Calculated properties

[r2SCAN+rVV10] Nb4KrF22 in P-1: atomic volume = 15.0 Å3/atom
[r2SCAN+rVV10] monoclinic ZnMg₂Te₃ in Cc: ΔHf = -0.85 eV per atom
[r2SCAN] monoclinic Al₂Hg₂S₅(100) in C2 (remark: perhaps lowered by a distortion): γ_surf = 0.44 J m⁻²
[r2SCAN] Heusler FeCo₂Ge(211): electron work function = 4.28 eV
[HSE06] orthorhombic Rb₂Te₃ in Cmc2₁: theoretical band gap Eg = 1.11 eV
[r2SCAN+rVV10] tetragonal HgPbLi₂Te₄ in I4̄2m: net magnetic moment μ = 0.00 μ_B/atom
[r2SCAN+rVV10] triclinic CNS₂F₅(001) in P1̄: γ_surf = 0.09 J m⁻²
[r2SCAN+rVV10] orthorhombic Ni₃P in Pnma: net magnetic moment μ = 0.00 μ_B/atom
[r2SCAN+rVV10] monoclinic ScGd₂Rb₃O₆ in C2/m: largest site-resolved magnetic moment = 6.86 μ_B, saturation magnetisation μ_0M_s = 0.00 T, energy by which FM order is favored over the best competing order = -2 meV per magnetic atom
[r2SCAN+rVV10] orthorhombic Pb₂CaO₃ in Pnma: ΔHf = -1.89 eV per atom
[r2SCAN] tetragonal NbSnBaKO₆ in P4/nmm: net magnetic moment μ = 0.00 μ_B/atom
[r2SCAN+rVV10] HgCdS2 in P3m1: atomic volume = 25.3 Å3/atom
[r2SCAN] rhombohedral PaDyO₄ in R3̄m: crystal density = 9.78 g/cm3, formation energy with respect to competing phases = 7 meV/atom
[r2SCAN] tetragonal Pt₅TiSi(113) in P4/mmm: γ_surf = 1.93 J m⁻²
[r2SCANh] triclinic PbBeMg₁₅Si₁₅As₂₄P₈ in P1: theoretical band gap Eg = 1.93 eV
[r2SCAN] rhombohedral TlSc₃Sb₂Te₂ in R3̄m: atomic volume = 28.5 Å3/atom
[r2SCAN+rVV10] trigonal Zn₂Ca₅Sr₂As₂Se₆ in P3̄m1: modulus of rigidity = 36 GPa, tensile modulus = 89 GPa
[r2SCAN] tetragonal TaRuO₄(100) in I4₁md: electron work function = 5.43 eV
[BEEF-vdW, on RPBE's structures] trigonal Rh₄Ni₈GeSb₈Te₇(0001) in P3m1, slab: large: energy of adsorption Ead of carbon at the BEEF-vdW level = 3.88 eV, CH₃ adsorption energy (BEEF-vdW) = 0.23 eV, ΔE_C* − ΔE_CH₃* (BEEF-vdW) = 3.66 eV
[RPBE] orthorhombic Pd₂NiTe₂(010) in Ibam: E_ads of OH (RPBE) = 1.34 eV
[r2SCAN] tetragonal Cu₅Bi₅Pb₄SrO₁₀Se₅ in P4/n: theoretical band gap Eg = 0.23 eV
[r2SCAN+rVV10] trigonal CaTl₂Te₂ in P3̄m1: net magnetic moment μ = 0.00 μ_B/atom
[HSE06, as a correction to r2SCAN+rVV10] Li2VF6 in P-1, (001) surface: IP_HSE06 = 9.54 eV, EA (HSE06, most stable surface) = 6.78 eV
[r2SCAN+rVV10] trigonal Al₃InTe₆ in P3₂: modulus of rigidity = 17 GPa, tensile modulus = 43 GPa